{"compound": "amorphous CaMgSi2O6", "system": "reaction Mg-O + NH3 → Mg-NH2 + H-O of one molecule with one Mg-O bond, at one 1.99 Å bond picked as typical, with the attacked Mg bonded to 5 O, and the leaving O to 1 Si, 1 Mg and 1 Ca at angles of 101° and 114° to the bond, at the transition state", "method": "r2SCAN+rVV10", "remark": "a learned potential made the glass; other bonds change too; the product is barely a minimum", "Bader charge of the attacked Mg [e]": 1.68, "Bader charge of the leaving O [e]": -1.51, "Bader charge of the molecule's N [e]": -1.54, "Bader charge of the transferred H [e]": 0.58}